- hydroxyl-covered (-111) face of monoclinic-phase HfO2 with 2.3 singly coordinated and 2.3 bridging OH species per nm², HfCl4 adsorbed on a full inhibitor layer of (dimethylamino)trimethylsilane (bound by SiMe3(NMe2) + H* → SiC3H9* + C2H7N; 3.1 per nm²), surface cell area 1.31 nm², p = 10 Pa: transition-state theory on optB88-vdW//r2SCAN+rVV10 (remark: not checked against measurements; with estimated vibrations) log10 of the equilibrium fractional coverage by the intact molecule, ignoring reactions (250 °C) -9.3
- clean tungsten (110) surface, HfCl4 adsorbed on a full inhibitor layer of butanethiol (bound by BuSH → C4H9S* + ½ H2; 6.1 per nm²), less one molecule per cell,, surface cell area 1.48 nm², p = 10 Pa: transition-state theory on optB88-vdW//r2SCAN+rVV10 (remark: not checked against measurements; the reference layer relaxed to a lower form; with estimated vibrations) log10 of the equilibrium fractional coverage by the intact molecule, ignoring reactions (250 °C) -7.8
- clean copper (111) surface, HfCl4 adsorbed on a full inhibitor layer of FC6H4NH2 (bound by FC6H4NH2 → C6H5NF* + ½ H2; 5.4 per nm²), surface cell area 1.48 nm², p = 10 Pa: transition-state theory on rev-vdW-DF2//r2SCAN+rVV10 (remark: not checked against measurements; with estimated vibrations) log10 of the equilibrium fractional coverage by the intact molecule, ignoring reactions (250 °C) -9.8
- clean ruthenium (0001) surface, tetrakis(dimethylamido)hafnium adsorbed on a full inhibitor layer of octylphosphonic acid (bound by OctPO3H2 → PC8H18O3* + ½ H2; 5.7 per nm²), less one molecule per cell,, surface cell area 1.57 nm², p = 10 Pa: transition-state theory on rev-vdW-DF2//r2SCAN+rVV10 (remark: not checked against measurements; the reference layer relaxed to a lower form; with estimated vibrations) log10 of the equilibrium fractional coverage by the intact molecule, ignoring reactions (250 °C) -10.1
- amorphous Si3N4 with 4.3 NH2 and 4.3 NH per nm², carrying the product of N-H* + Ru(EtCp)(NC4H4) → N-Ru(EtCp)* + pyrrole, H2 adsorbed, surface cell area 1.16 nm², p = 10 Pa: transition-state theory on optB88-vdW//r2SCAN+rVV10 (remark: not checked against measurements; one patch of a glass that a learned potential made; the precursor's own reaction is doubtful; the slab has a lower form) log10 of the equilibrium fractional coverage by the intact molecule, ignoring reactions (250 °C) -7.3
- alpha-cristobalite SiO2(101) with 4.9 surface hydroxyls per nm² present as single silanols, bis(cyclopentadienyl)ruthenium adsorbed, surface cell area 1.63 nm², p = 10 Pa: transition-state theory on optB88-vdW//r2SCAN+rVV10 (remark: not checked against measurements) log10 of the equilibrium fractional coverage by the intact molecule, ignoring reactions (250 °C) -4.6
- W native oxide, modeled as a-WO3 with 4.1 OH/nm², H2O adsorbed on a full inhibitor layer of ethanol (bound by EtOH + OH* → C2H5O* + H2O; 3.4 per nm²), surface cell area 1.46 nm², p = 10 Pa: transition-state theory on r2SCAN+rVV10 (remark: this method missed its lab check on layers' densities and losses; one patch of a glass that a learned potential made) log10 of the equilibrium fractional coverage by the intact molecule, ignoring reactions (250 °C) -6.8
- bare TiN(100), tricarbonyl(trimethylenemethane)ruthenium adsorbed on a full inhibitor layer of 2,2,6,6-tetramethyl-3,5-heptanedione (enol) (bound by Hthd → C11H19O2* + ½ H2; 1.7 per nm²), 1.78 nm² cell, gas at 10 Pa: transition-state theory on r2SCAN+rVV10 (remark: not checked against measurements; with estimated vibrations) log10 of the equilibrium fractional coverage by the intact molecule, ignoring reactions (250 °C) -9.6